Calculated properties

## Al2Ge2O7 in C2/c
DFT-r2SCAN results
shortest Ge–O distance: 1.70 angstrom
shortest Al–O distance: 1.74 angstrom

## GaO4V in Cmcm, fluorine-on-oxygen substitution (F(O)), site 8f at 0 0.24 0.03, in the growth that favours it most
r2SCAN with HSE06 band edges results
remark: further charges may be stable
midgap formation energy: 0.35 eV

## zircon-type HfO4Si, carbon interstitial defect (C(i))
DFT-HSE06 results
remark: further charges may be stable
(+2/0) defect level above the top of the valence band: 3.16 eV
(+2/0) defect level below the bottom of the conduction band: 4.07 eV
(0/-1) defect level above the top of the valence band: 4.25 eV
(0/-1) defect level below the bottom of the conduction band: 2.98 eV
(-1/-2) defect level above the top of the valence band: 4.68 eV
(-1/-2) defect level below the bottom of the conduction band: 2.56 eV

## CdMg2Te3 in Cc, vanadium-on-magnesium substitution, site 4a at 0 0.08 0
r2SCAN+rVV10 with HSE06 band edges results
PL FWHM (300 K, electron capture, initial charge +1): 0.30 eV

## AgBO2 in Cc, N on O's site, site 4a at 0.08 0.04 0.29
r2SCAN with HSE06 band edges results
remark: further charges may be stable
(0/-1) defect level above the top of the valence band: 1.23 eV
(0/-1) defect level below the bottom of the conduction band: 1.54 eV

## AgDy3GeS7 in P63
DFT-r2SCAN results
remark: 4f levels left out
distance to the convex hull: 10 meV/atom
ρ_calc: 5.95 g/cc

## Er5Tl3 in P63/mcm, Er and Tl on each other's sites, charge: 0
DFT-r2SCAN results
site-exchange energy for two neighboring atoms: 2.10 eV

## C2GaV3(0001) surface in P63/mmc, Ga termination above V
DFT-r2SCAN results
work function: 4.38 eV

## BeTe2Zn in Pmn21, vacancy on the zinc sublattice (VZn), in the growth that favours it most
r2SCAN+rVV10 with HSE06 band edges results
remark: further charges may be stable
ΔE_f(q = -1) with the Fermi energy at the VBM: 1.71 eV
ΔE_f(q = -2) with the Fermi energy at the VBM: 2.36 eV

## Ag4CuF5(110) surface in I4/m, a half-occupied layer of F termination above CuF
DFT-r2SCAN results
work function: 6.94 eV

## ilmenite-type MgO3Sn, lithium-on-magnesium substitution (LiMg), in the growth that favours it most
r2SCAN with HSE06 band edges results
ΔE_f(q = +1) with the Fermi energy at the VBM: 1.45 eV
ΔE_f(q = 0) with the Fermi energy at the VBM: 2.02 eV
ΔE_f(q = -1) with the Fermi energy at the VBM: 3.44 eV

## CsCl-type BeCu, neutral vacancy on the copper sublattice (VCu), Cu-rich
DFT-r2SCAN results
formation energy before geometry optimization: 1.47 eV
total magnetic moment change ΔM: 0.0 μB

## CdSb-type SbZn, arsenic-on-antimony substitution (AsSb), in the growth that favours it most
r2SCAN with HSE06 band edges results
remark: further charges may be stable
midgap formation energy: 0.36 eV

## O2RbTm in R-3m, chlorine-on-oxygen substitution (ClO)
r2SCAN with HSE06 band edges results
remark: further charges may be stable; 4f levels left out
(+1/0) defect level below the bottom of the conduction band: 0.04 eV

## Bi2CaHfO6 in R3, vacancy on the oxygen sublattice (VO), site 9b at 0.03 0.75 0.61, in the growth that favours it most
r2SCAN with HSE06 band edges results
remark: further charges may be stable
ΔE_f(q = +2) with the Fermi energy at the VBM: -2.93 eV
ΔE_f(q = +1) with the Fermi energy at the VBM: -0.17 eV
ΔE_f(q = 0) with the Fermi energy at the VBM: 2.29 eV

## Ta2MoSe6 in C2/m
r2SCAN+rVV10 results
exfoliation energy per unit area: 22.6 meV Å⁻²
per-atom exfoliation energy: 77 meV/atom
E_exf (lower-energy stacking): 23.9 meV Å⁻²
monolayer work function: 5.33 eV
monolayer thickness between outermost atomic centers: 3.54 angstrom

## olivine-type Al2MgS4, vacancy on the sulfur sublattice (VS), site 8d at 0.16 0.5 0.24, in the growth that favours it most
r2SCAN with HSE06 band edges results
remark: further charges may be stable
ΔE_f(q = +2) with the Fermi energy at the VBM: -2.85 eV
ΔE_f(q = +1) with the Fermi energy at the VBM: -0.45 eV
ΔE_f(q = 0) with the Fermi energy at the VBM: 1.89 eV
ΔE_f(q = -1) with the Fermi energy at the VBM: 5.77 eV
ΔE_f(q = -2) with the Fermi energy at the VBM: 10.07 eV

## As4Mg5Rb2 in Cmcm, aluminum-on-magnesium substitution (AlMg), site 8g at 0.14 0.37 0.25
r2SCAN+rVV10 with HSE06 band edges results
remark: further charges may be stable
number of unpaired electrons in the +1 charge state: 0.00
number of unpaired electrons in the 0 charge state: 1

## monoclinic Ga2O3, fluorine-on-oxygen substitution paired with a vacancy on the oxygen sublattice (FO–VO)
DFT-HSE06 results
remark: shallow levels aren't counted
upper limit of the stable charge-state range: 3 e
minimum stable charge: 1 e

## Si4Ti3Y2(001) surface in P21/c, a half-occupied layer of Ti termination above Y
DFT-r2SCAN results
work function: 3.41 eV

## BK3S3(10-1) surface in P21/c, K termination above KS, from the bulk band edges
r2SCAN+rVV10 results
E_vac − E_CBM: 0.41 eV

## InLi2(010) surface in Cmcm, Li termination above Li and, on the other side, LiIn termination above LiIn
DFT-r2SCAN results
γ_avg: 0.77 J/m^2
mean surface stress (f_xx + f_yy)/2 (tension positive): 0.4 N/m

## Cu2S3SiTeZn in Cm, vacancy on the zinc sublattice (VZn)
r2SCAN with HSE06 band edges results
number of unpaired electrons in the 0 charge state: 0.00
number of unpaired electrons in the -1 charge state: 1
number of unpaired electrons in the -2 charge state: 0.00

## AgPdS4 in C2/m
r2SCAN+rVV10 results
d_NN(S–S): 2.04 angstrom
shortest Pd–S distance: 2.36 angstrom
shortest Ag–S distance: 2.57 angstrom